Computed values

HISS gives tetragonal GdO4V (P4/nbm, no. 125) (ε_[110] = -2%, uniaxial) a lowest zone-center optical phonon frequency (negative if imaginary) of 110.0 cm⁻¹.

PET-MAD-S 1.6 (machine-learned potential) predicts that trigonal F6NaRbZn (P312, no. 149) has a lowest zone-center optical phonon frequency (negative if imaginary) of 55.30 cm⁻¹.

vdW-DF3-opt1 gives L12 TiAl3 (Pm-3m) a lowest zone-center optical phonon frequency (negative if imaginary) of 255.8 cm⁻¹.

HSE06 hybrid DFT predicts that hexagonal Ir6NbW (P-6m2, no. 187) has a lowest zone-center optical phonon frequency (negative if imaginary) of 109.1 cm⁻¹.

GGA-PBEsol predicts that rhombohedral C3Ga4 (R-3m, no. 166) has a lowest zone-center optical phonon frequency (negative if imaginary) of 95.12 cm⁻¹.

PET-OMat-S (machine-learned potential) gives triclinic As3HgMgPSn2 (P1, no. 1) ((001)-plane biaxial strain: +1.5%) a lowest zone-center optical phonon frequency (negative if imaginary) of 38.50 cm⁻¹.

rVV10 gives monoclinic I4NbZn (C2/m, no. 12) (cell parameters taken from NbCdI4) a lowest zone-center optical phonon frequency (negative if imaginary) of 44.94 cm⁻¹.

GGA-PBEsol predicts that SrGaSb (P3m1) has a lowest zone-center optical phonon frequency (negative if imaginary) of 113.0 cm⁻¹.